When the antipolar Pbca polymorph of HfO2 containing 6.25% gadolinium in its cation sublattice and 3.12% fluorine in its anion sublattice (stress-free, one quasi-random Hf30Gd2O62F2 cell) is calculated with DFT-r2SCAN (remark: not checked against measurements; 4f levels left out), the calculated bandgap energy (counting any defect levels) is 4.83 eV. When polar orthorhombic (Pca21) HfO2 with Sn on 6.25% of the cation sites ((001) film at -2% biaxial strain, one quasi-random Hf30Sn2O64 cell, lowest unconstrained path found for polarization reversal in 32 formula units) is calculated with HSE06 on r2SCAN+rVV10 geometries, the calculated bandgap energy (at the transition state) is 5.77 eV. We ran HSE06 on r2SCAN+rVV10 geometries on wz-GaN:Mg,W with 12.5% Mg and 4.17% W as percentages of all cation sites (stress-free, one quasi-random Ga40Mg6W2N48 cell, lowest unconstrained path found for polarization reversal in 48 formula units) and found that its calculated bandgap energy (at the transition state) is 2.41 eV. When a coherent, periodic multilayer of rock-salt-type MgO and ZnO with layers parallel to (110) (2 and 2 cation planes in turn, stress-free, space group Pmmn) is calculated with DD-PBE0 on r2SCAN+rVV10 geometries (remark: not checked against measurements), the calculated bandgap energy is 5.07 eV. We ran HSE06 on r2SCAN+rVV10 geometries on polar o-ZrO2 co-doped with cation-site Sc (3.12%) and anion-site H (1.56%) (stress-free, one quasi-random Zr31ScO63H cell, uniform polarization reversal with oxygen crossing the cation planes, through Pbcm) and found that its calculated bandgap energy (at the transition state) is 5.55 eV. When layered hexagonal AlN co-doped with 16.7 cat% Ca and 16.7 cat% Ti, held flat (clamped to the wurtzite phase's (0001) plane at +3% biaxial strain, one quasi-random Al32Ca8Ti8N48 cell) is calculated with r2SCAN+rVV10 (remark: the same calculation in HSE06 missed its lab check), the calculated bandgap energy (counting any defect levels) is 0.69 eV. When perovskite SrZrO3 with 1 Zr vacancy and 2 O vacancies in 8 formula units (lowest arrangement found, stress-free, space group P1) is calculated with DD-PBE0 on r2SCAN+rVV10 geometries (remark: not checked against measurements; the perovskite cell is partly reconstructed), the calculated bandgap energy is 5.39 eV. When Sn-substituted ZnO in the zinc blende structure, 4.17% of cation sites, charge-balanced by empty cation sites (4.17% of cation sites) (stress-free, one quasi-random Zn44Sn2O48 cell) is calculated with DFT (LDA) (remark: the same calculation in HSE06 missed its lab check), the calculated bandgap energy (counting any defect levels) is 0.32 eV. When an SnS-type monolayer of SnGeSSe (Ge and Se above, Sn and S below) (relaxed from a polar start) is calculated with PBEsol with spin-orbit coupling (remark: not checked against measurements), the calculated bandgap energy is 0.91 eV. When polar orthorhombic HfO2 (space group 29) with cation-site La at 6.25% and compensating O vacancies on 1.56% of the O sublattice ((111) film at +2% biaxial strain, one quasi-random Hf30La2O63 cell, uniform polarization reversal with oxygen crossing the cation planes, through Pbcm) is calculated with HSE06 on r2SCAN+rVV10 geometries, the calculated bandgap energy (at the transition state) is 5.08 eV. When polar orthorhombic HfO2 (space group 29) with cation-site Sc at 6.25% and compensating O vacancies on 1.56% of the O sublattice ((001) film at +3% biaxial strain, one quasi-random Hf30Sc2O63 cell, uniform polarization reversal with oxygen crossing the cation planes, through Pbcm) is calculated with HSE06 on r2SCAN+rVV10 geometries, the calculated bandgap energy (at the transition state) is 4.60 eV.